[vdW-DF-cx] ilmenite-type MgGeO3 (10-11) (#148), slab thickness = 8.2 Å: electron affinity (EA) = 3.47 eV
[r2SCAN+rVV10] Lu2Si2O7 (C2/m), Cr substituting for Si, 1 in 6: net spin magnetic moment per cell = 2 μ_B, largest local spin magnetic moment μ_spin = 1.595 μ_B
[DFT-r2SCAN] Ti2WHfO8, (100)-oriented film, thickness ≈ 10 Å, indexed as {100} in the underlying tetragonal cell (remark: doubtful: the cell isn't fully relaxed): calculated bandgap = 0.00 eV
[SevenNet-0 (machine-learned potential)] monoclinic Cu3YLa2O6 (#12): Voigt–Reuss–Hill shear modulus = 24.93 GPa, isotropic Young's modulus in the Voigt–Reuss–Hill (VRH) scheme = 69.16 GPa, Poisson's ratio νH in the Hill approximation = 0.387, longitudinal sound velocity vl (polycrystalline) = 5.108 km s⁻¹, polycrystalline transverse sound velocity = 2.193 km s⁻¹, Debye temperature derived from elastic moduli = 284.5 K
[SevenNet-l3i5 (machine-learned potential)] monoclinic NbVO4 (110) (#12), slab thickness = 11.0 Å: surface energy σ = 0.64 J/m2
[DFT-HSE06] cubic Ag5Sr (#216), neutral O in an interstitial position, 24-site supercell, μ_Ag at the Ag-rich limit (remark: doubtful: it includes the strain energy of another functional's geometry): E_form = -1.36 eV
[DFT-HSE06] orthorhombic Cu2Ru10WMo3 (#44): E_form = 0.01 eV atom⁻¹
[DFT-HSE06] CoPS (P21/c), (001) surface, 13.3 Å film (remark: doubtful: it includes the strain energy of another functional's geometry): surface energy σ = 1.14 J/m2
[r2SCAN+rVV10] monoclinic Ni8Zr3Mg (#8), neutral vacancy on the Ni sublattice (site 4 of 4), 36-atom supercell: density of states within about 0.4 eV of the Fermi energy = 0.763 states/eV per atom
[mBEEF] trigonal Al5In3N6P2 (#156), Ge-for-Al substitution (site 2 of 5), sublattice concentration 1/15: density of states within about 0.4 eV of the Fermi energy = 0.073 states/eV per atom
[MS0] monoclinic ordered Rb0.2K0.8F (110) (#12), slab thickness = 10.8 Å (remark: doubtful: it includes the strain energy of another functional's geometry): surface energy σ = 0.50 J/m2
[DFT-PBEsol] orthorhombic AlTi2HfN (110) (#63), slab thickness = 6.0 Å: density of states within about 0.2 eV of the Fermi energy = 1.204 states/eV per atom
[SG4] AlB2-type YB2 (P6/mmm), (10-11) surface, 6.8 Å film (remark: doubtful: it includes the strain energy of another functional's geometry): surface energy σ = 2.07 J/m2
[HISS] orthorhombic ZrSb (010) (#63), slab thickness = 5.2 Å: density of states within about 0.2 eV of the Fermi energy = 0.549 states/eV per atom
[BEEF-vdW] WC-type ZrSe (#187), neutral O in an interstitial position, 54-atom supercell: density of states within about 0.4 eV of the Fermi energy = 0.195 states/eV per atom
[DFT-HSE06] SnGeSe2 (Cm), neutral Sn vacancy (site 2 of 4), 48-atom cell (remark: doubtful: the cells may differ in a second way, such as a distortion that only some of them made, so their differences needn't come from the stated change): calculated widest DOS gap near the Fermi level EF = 0.233 eV
[r2SCAN+rVV10] tetragonal AlFeO4 (#109), neutral vacancy on the Al sublattice, 36-atom supercell (remark: not the ground state; doubtful: the moment doesn't fit the electron count, so bands are partly filled on this k-mesh): net spin magnetic moment per cell = 19.67 μ_B, largest local spin magnetic moment μ_spin = 2.212 μ_B
[optB86b-vdW] trigonal B6P2AsSb3 (#156), neutral B-on-Sb antisite (site 2 of 3), relative to the pure elements, supercell of 48 atoms (remark: doubtful: it includes the strain energy of another functional's geometry): E_form = 0.88 eV
[DFT-r2SCAN] CdHg2SSe2 (Cmc21), (100) surface, 19.2 Å film: IP = 5.78 eV
[LAK] GaNbO4 (Pnc2), (010) surface, 9.3 Å film: IP = 9.08 eV
[DFT-PBEsol] monoclinic Rh3CoMg2Ca4 (#5): density of states within about 0.4 eV of the Fermi energy = 0.736 states/eV per atom, degree of spin polarisation around EF = -28.38 %, Voigt–Reuss–Hill shear modulus = 27.68 GPa, isotropic Young's modulus in the Voigt–Reuss–Hill (VRH) scheme = 72.46 GPa, Γ-point frequency of the computational cell's topmost phonon branch = 297.5 cm^-1, largest local spin magnetic moment μ_spin = 1.088 μ_B
[DFT-r2SCAN] Ru4FeIr4 (I4/mmm), (100) surface, 8.0 Å film: surface energy σ = 3.09 J/m2
[DFT-HSE06] D019 WIr3 (P63/mmc), Lu substituting for W, 1 in 6: substitutional energy = -1.39 eV
[DFT-r2SCAN] tetragonal AuPtRhTi (#119): density of states within about 0.2 eV of the Fermi energy = 0.472 states/eV per atom, average electron speed at the Fermi level = 4.551 10⁵ m/s